At the r2SCAN+rVV10 level, Cs2ZnTe2 (space group Ibam) shows an energy release (−ΔE) on reactive uptake of O2 of 4.68 eV per molecule and a gravimetric O2 uptake in the first step of 2.7 %.

At the r2SCANh level, RbCuZrS3 (space group Cmcm) shows an energy release (−ΔE) on reactive uptake of O2 of 5.25 eV per molecule and a gravimetric O2 uptake in the first step of 9.5 %.

According to r2SCAN, ScAsTe (space group Pnma) (remark: the crystal is unstable) has an energy release (−ΔE) on reactive uptake of O2 of 9.26 eV per molecule.

At the r2SCAN level, MgTiN2 (space group R-3m) shows an energy release (−ΔE) on reactive uptake of O2 of 7.33 eV per molecule and a gravimetric O2 uptake in the first step of 16.0 %.

According to r2SCANh, RbCu2S3 (space group C2/m) (remark: the crystal is unstable) has an energy release (−ΔE) on reactive uptake of O2 of 10.85 eV per molecule.

According to r2SCAN+rVV10, Au3HfTe4 (space group P-43m) (remark: the crystal is unstable) has an energy release (−ΔE) on reactive uptake of O2 of 9.98 eV per molecule.

According to r2SCAN, InAl2P3 (space group Imm2) has an energy release (−ΔE) on reactive uptake of O2 of 9.06 eV per molecule and a gravimetric O2 uptake in the first step of 18.3 %.

According to r2SCAN+rVV10, Bi2TeS2 (space group R-3m) (remark: the crystal is unstable) has an energy release (−ΔE) on reactive uptake of O2 of 4.38 eV per molecule.

According to r2SCAN+rVV10, InSiTe3 (space group P-31m) has an energy release (−ΔE) on reactive uptake of O2 of 8.76 eV per molecule and a gravimetric O2 uptake in the first step of 6.1 %.

According to r2SCAN, Na4CdP2 (space group R-3m) has an energy release (−ΔE) on reactive uptake of O2 of 8.55 eV per molecule and a gravimetric O2 uptake in the first step of 24.0 %.

According to r2SCAN+rVV10, sulvanite Cu3NbTe4 (space group P-43m) has an energy release (−ΔE) on reactive uptake of O2 of 6.44 eV per molecule and a gravimetric O2 uptake in the first step of 5.0 %.

According to r2SCAN, PtAsP (space group P2_13) (remark: the crystal is unstable) has an energy release (−ΔE) on reactive uptake of O2 of 5.10 eV per molecule.